- RuP4 [P2_1/c, No. 14], at the lattice parameters of CdP4: DFT (PBEsol) computed band gap 0.51 eV; vs measured: unstrained RuP4 (r, CdP4 type, P21/c): band gap = 0.38 eV (powder, 300 to 500 K, thermal gap, twice the resistivity activation energy, resistivity vs temperature)
- Sc2InYN4 [P2/m]: N12 hole eff. mass (directional harmonic avg.) 0.423 mₑ, isotropic shear modulus μ (Hill approximation) 122.5 GPa, Young's modulus (Voigt–Reuss–Hill average) 302.4 GPa, Hill-averaged Poisson ratio 0.234, longitudinal acoustic velocity (polycrystalline average) 7.689 km/s